{"compound": "gaseous NbF5(PH3)⁻", "system": "doublet, anion of: pentafluoro(phosphine)niobium", "method": "ωB97X-D3(BJ)", "min. Nb-F distance (centre to ligand) [angstrom]": 1.917, "longest Nb–F distance from the central atom to a ligand [angstrom]": 1.992, "R_Nb–P [angstrom]": 2.685, "θ_min(F–Nb–F) [deg]": 90, "largest F–Nb–F bond angle [deg]": 179, "min ∠F-Nb-P [deg]": 75}